Computed values

1. ScCuAg (space group I4mm, no. 107): DFT (LDA) average DOS within approximately ±0.2 eV of the Fermi level 0.384 states/eV per atom, average band velocity magnitude at EF 5.069 10⁵ m/s
2. BaPt2Cu2 (space group I4/mmm, no. 139): DFT-PBEsol average DOS within approximately ±0.2 eV of the Fermi level 0.408 states/eV per atom, G_Hill 24.23 GPa, Hill Young's modulus EH 67.48 GPa, C11 147.3 GPa, C12 55.82 GPa, C13 104.4 GPa
3. Nb3TiC2N2 (space group Pmm2): r²SCAN+SOC average DOS within approximately ±0.2 eV of the Fermi level 0.352 states/eV per atom
4. Ca2InGaN2 (space group P4mm, no. 99), under 6 GPa: hybrid DFT (HSE06) average DOS within approximately ±0.2 eV of the Fermi level 0.105 states/eV per atom
5. B2 CoFe (space group Pm-3m, no. 221): WC average DOS within approximately ±0.2 eV of the Fermi level 0.791 states/eV per atom, average band velocity magnitude at EF 3.750 10⁵ m/s, spin polarization ratio near the Fermi energy -60.27 %, maximum local spin moment 2.802 μ_B; vs observed: ordered moment = 2.9 μB (for Fe)
6. Cr3N (space group P6_322, no. 182), (0001) biaxial strain, ε = -4.5%: GAM average DOS within approximately ±0.2 eV of the Fermi level 0.977 states/eV per atom, strain energy 70.26 meV atom⁻¹, average in-plane normal stress (+ tensile, − compressive) -25.56 GPa
7. Sc3PdAl3Si2 (space group P-62m, no. 189): DFT (r2SCAN) average DOS within approximately ±0.2 eV of the Fermi level 0.379 states/eV per atom
8. T′-phase La2CuO4, (100) biaxial strain, ε = -2.25%: r²SCAN+SOC (remark: doubtful: the cell isn't fully relaxed) average DOS within approximately ±0.2 eV of the Fermi level 0.112 states/eV per atom, strain energy 10.08 meV atom⁻¹, average in-plane normal stress (+ tensile, − compressive) -5.412 GPa
9. MoPt8 (space group I4/mmm): DFT (LDA) average DOS within approximately ±0.2 eV of the Fermi level 1.003 states/eV per atom
10. YZrCu2Ga2 (space group P-6m2, no. 187): hybrid DFT (HSE06) average DOS within approximately ±0.2 eV of the Fermi level 0.643 states/eV per atom
11. Au2AgZn (space group P4/mmm): AM05 average DOS within approximately ±0.2 eV of the Fermi level 0.264 states/eV per atom, average band velocity magnitude at EF 11.52 10⁵ m/s
12. CdZrZn2 (space group P4/mmm, no. 123): DFT (r2SCAN) average DOS within approximately ±0.2 eV of the Fermi level 0.417 states/eV per atom, average band velocity magnitude at EF 6.679 10⁵ m/s, intraband plasma frequency ωp (isotropic average) 5.593 eV, free-carrier plasma energy in the ab plane 5.652 eV, unscreened plasma frequency along c 5.475 eV, orientationally averaged ρλ figure of merit 11.82 10⁻¹⁶ Ω m²
13. Sr2NiCu (space group R3m): PBEsol+SOC average DOS within approximately ±0.2 eV of the Fermi level 0.755 states/eV per atom
14. NbNiSi2 (space group P4/nmm, no. 129): PBEsol+SOC average DOS within approximately ±0.2 eV of the Fermi level 0.698 states/eV per atom, maximum local spin moment 0.137 μ_B, maximum on-site orbital magnetic moment (absolute value) 0.013 μ_B
15. RuRhAl (space group Cmcm, no. 63), at the lattice parameters of RuCoAl: r²SCAN+rVV10 average DOS within approximately ±0.2 eV of the Fermi level 0.984 states/eV per atom
16. GeSi7C2 (space group R3m), -3% biaxial strain in the (0001) plane: DFT-PBEsol average DOS within approximately ±0.2 eV of the Fermi level 0.184 states/eV per atom, strain energy 15.11 meV atom⁻¹, average in-plane normal stress (+ tensile, − compressive) -4.625 GPa
17. NbVMo2 (space group Fm-3m, no. 225): vdW-DF-C09 average DOS within approximately ±0.2 eV of the Fermi level 0.664 states/eV per atom, average band velocity magnitude at EF 6.851 10⁵ m/s
18. NiSi2 (space group Fm-3m), +2.25% biaxial strain in the (110) plane: TPSS average DOS within approximately ±0.2 eV of the Fermi level 0.318 states/eV per atom, average band velocity magnitude at EF 6.369 10⁵ m/s, strain energy 8.920 meV atom⁻¹, average in-plane normal stress (+ tensile, − compressive) 4.938 GPa
19. RhCu3 (space group Cmmm): hybrid DFT (HSE06) average DOS within approximately ±0.2 eV of the Fermi level 0.511 states/eV per atom, average band velocity magnitude at EF 5.148 10⁵ m/s
20. HgHfPd (space group P4/nmm): hybrid DFT (HSE06) average DOS within approximately ±0.2 eV of the Fermi level 0.442 states/eV per atom
21. Nb3W2Mo (space group P2/m, no. 10): DFT-PBEsol average DOS within approximately ±0.2 eV of the Fermi level 0.591 states/eV per atom, G_Hill 88.93 GPa, Hill Young's modulus EH 237.6 GPa, Poisson's ratio from the Hill-averaged bulk and shear moduli 0.336, aggregate compressional wave velocity VP 5.365 km/s, polycrystalline shear wave velocity 2.666 km/s
22. Ti3ZnAl3Si2 (space group P-62m, no. 189), at the lattice parameters of Sc3ZnAl3Si2: hybrid DFT (HSE06) average DOS within approximately ±0.2 eV of the Fermi level 0.444 states/eV per atom, spin polarization ratio near the Fermi energy 29.92 %, maximum local spin moment 0.884 μ_B
23. Hf4N (space group Cmmm, no. 65): hybrid DFT (HSE06) average DOS within approximately ±0.2 eV of the Fermi level 0.266 states/eV per atom
24. Ge2Se (space group Cmcm, no. 63), under 2 GPa: MS-PBEl average DOS within approximately ±0.2 eV of the Fermi level 0.036 states/eV per atom
25. LaYMn2Os2P4 (space group C222, no. 21): HSE03 average DOS within approximately ±0.2 eV of the Fermi level 0.374 states/eV per atom
26. Hf2CrIn (space group P4/mmm, no. 123), +2.4% strain along [100], no Poisson relaxation: DFT (r2SCAN) average DOS within approximately ±0.2 eV of the Fermi level 0.621 states/eV per atom, average band velocity magnitude at EF 3.329 10⁵ m/s, strain energy 7.112 meV atom⁻¹, σ (uniaxial, tension positive) 4.745 GPa
27. VB2 (space group R-3m, no. 166): r²SCAN+rVV10 average DOS within approximately ±0.2 eV of the Fermi level 0.483 states/eV per atom, average band velocity magnitude at EF 4.351 10⁵ m/s
28. SrY3Zn2 (space group P4/mmm, no. 123): WC average DOS within approximately ±0.2 eV of the Fermi level 1.459 states/eV per atom
29. CaIrCuZn (space group R3m, no. 160): DFT (r2SCAN) average DOS within approximately ±0.2 eV of the Fermi level 0.412 states/eV per atom, average band velocity magnitude at EF 5.490 10⁵ m/s, G_Hill 31.13 GPa, Hill Young's modulus EH 81.71 GPa, C11 183.1 GPa, C12 86.73 GPa
30. W4Rh (space group I4/mmm, no. 139): LDA (VWN) average DOS within approximately ±0.2 eV of the Fermi level 1.286 states/eV per atom
31. NiAs-type ScTe, uniaxial strain ∥ [11-20]: +3%: optB86b-vdW average DOS within approximately ±0.2 eV of the Fermi level 0.886 states/eV per atom
32. Ca2CuO4 (space group I4/mmm, no. 139), at the lattice parameters of Sr2CuO4: optB86b-vdW average DOS within approximately ±0.2 eV of the Fermi level 0.637 states/eV per atom